Calculated properties

Formula	System	Theory	Remark	Mean harmonic wavenumber weighted by IR intensity [cm-1]	Harmonic frequency with H replaced by D [cm-1]
clean InP(110)	band of the rock of CH3 bonded to N (the lower in wavenumber of 2 such; 3 modes per cell) at the reacting site after the step SiMe3(NMe2) → SiMe3* + NMe2*, cell covering 1.5 square nanometres	r2SCAN+rVV10	the product may have lower forms	1116	885